Calculated properties

Co2FeAl [Cmmm, #65]; SCAN (remark: doubtful: it includes the strain energy of another functional's geometry); energy relative to the Cmcm structure: 13.42 meV/atom